Calculated properties

Pca2_1 ZrO2 (011) slab in vacuum (8 cation layers), polar c axis, 1 NH substituting for O per face in a 38 Å² surface cell | r2SCAN+rVV10 (remark: not checked against measurements) | parent-crystal ΔE vs. bulk monoclinic (P21/c): 34.8 meV per cation